Calculated properties

- anatase TiO2:Ce (1 Ce_Ti per 16 f.u.), stress-free, space group C2: GGA-PBEsol (remark: not checked against measurements) calculated band gap 2.11 eV